Computed values

DFT-PBEsol run on cubic Ir₂FeIn [Fm3̄m] finished: single-crystal elastic constant C12 = 218.0 GPa, single-crystal elastic constant C44 = 94.64 GPa, highest spin magnetic moment among all atomic sites = 3.158 μB, ν_VRH = 0.409